## H4NBr phase IV
revPBE results
ΔH_f: -0.56 eV/atom
experiment: H4NBr (solid, Pm-3m): formation enthalpy = -271 kJ/mol (298 K)

## WMoO6 in Pc, +2.4% shear strain between [001] and [010]
HSE06@PBE results
computed minimum direct band gap: 3.402 eV